{"formula": "parallel bilayer MoGe2N4, stacking halfway between AbBcBbA BcCaCcB and AbBcBbA CaAbAaC (sites lettered from the bottom, anions in capitals)", "case": "bottom-up stacking notation, uppercase anions", "xc": "r2SCAN+rVV10", "remark": "not checked against measurements", "ΔE relative to AbBcBbA BcCaCcB stacking [meV per unit cell]": 17.85, "d_int (distance between the layers' facing atomic planes) [Å]": 2.943}
{"formula": "a bilayer of WSiGeN4 (N-Ge-N-W-N-Si-N from the bottom) on MoSi2N4 in AbBcBbA CaAbAaC stacking", "case": "sites lettered from the bottom, anions in capitals, strained to a common lattice", "xc": "HSE06-D3(BJ) on r2SCAN+rVV10 geometries", "remark": "not checked against measurements; sensitive to the layer spacing, which this method didn't relax", "ΔE relative to AbBcBbA BcCaCcB stacking [meV per unit cell]": 6.64}
{"formula": "bilayer of WSiGeN4 (N-Si-N-W-N-Ge-N from the bottom) on WSiGeN4 (N-Ge-N-W-N-Si-N from the bottom) in AbBcBbA AbBcBbA stacking", "case": "bottom-up stacking notation, uppercase anions", "xc": "r2SCAN+rVV10", "remark": "not checked against measurements", "ΔE relative to AbBcBbA BcCaCcB stacking [meV per unit cell]": 71.12, "d_int (distance between the layers' facing atomic planes) [Å]": 3.533}
{"formula": "a parallel bilayer of WSi2N4 with its upper layer shifted 5/12 of the cell's long diagonal from AbBcBbA AbBcBbA stacking", "case": "at +4% biaxial strain, sites lettered from the bottom, anions in capitals, AbBcBbA BcCaCcB is at 1/3", "xc": "r2SCAN+rVV10", "remark": "not checked against measurements", "ΔE relative to AbBcBbA BcCaCcB stacking [meV per unit cell]": 9.71, "d_int (distance between the layers' facing atomic planes) [Å]": 3.029, "change in electrostatic potential from the bottom vacuum to the top vacuum [mV]": 133.4}
{"formula": "parallel bilayer MoSi2N4, stacking halfway between AbBcBbA BcCaCcB and AbBcBbA CaAbAaC (sites lettered from the bottom, anions in capitals)", "case": "+2% in-plane biaxial strain, sites labeled bottom to top, uppercase for anions and lowercase for cations", "xc": "r2SCAN+rVV10", "remark": "not checked against measurements", "ΔE relative to AbBcBbA BcCaCcB stacking [meV per unit cell]": 14.57, "d_int (distance between the layers' facing atomic planes) [Å]": 3.079}